{"formula": "monoclinic FeCo3Pt4Ni6", "sg": "Pm", "xc": "HSE06", "remark": "doubtful: it includes the strain energy of another functional's geometry", "energy of mixing from Co2Pt2Ni3 and Fe2Pt2Ni3 in the R-3m structure [meV/atom]": -40.10}